[r2SCAN+rVV10] clean Ru(0001) surface, gain peak (mostly the symmetric C-H stretch of CH3 bonded to In) in the infrared difference spectrum (after less before, reacting groups only, field normal to the surface, 20 cm-1 line width) of the step InMe3 → InMe2* + Me*, slab model with a cell area of 1.0 nm² (remark: not checked against measurements; the product may have lower forms): IR intensity gain per cell, expressed as a single line of equal peak height = 14 km/mol